Crystal	Space group	System	Functional	Remark	Lowest principal value of the elastic dipole difference, saddle point minus orientation-averaged ground state (positive = expansive) [eV]	Intermediate principal value of the saddle-point elastic dipole tensor relative to the orientation-averaged ground state (positive = expansive) [eV]	Largest eigenvalue of ΔP_ij = P_ij(saddle) − ⟨P_ij(ground state)⟩ averaged over orientations (positive for lattice expansion) [eV]
elemental rhodium (Rh)	No. 225	vacancy-mediated Ru diffusion on the Rh sublattice, path: the lowest for long-range travel	DFT-r2SCAN	a rival form or path lies close; the same calculation in PBEsol missed its lab check	1.3	3.7	14.9